At the r²SCAN+rVV10 level, a surface O atom (bonded to Si, and to Si of the adsorbate; 0.4 Å below the adsorbate-free surface's top heavy atom) beside the adsorbed product of the step O-SiHCl2* + H2O → O-SiHCl(OH)* + HCl (earlier: SiHCl3 binds at O-H and loses Cl as HCl) on amorphous SiO2 with 4.1 OH per nm² (coverage 0.69 per nm²) (remark: one small patch, and a learned potential made the glass; the surface is metastable, as it has a lower form; the product may have lower forms) shows an O-Si bond distance of 1.61 angstrom and a r(O_surf–Si_ads) of 1.62 angstrom.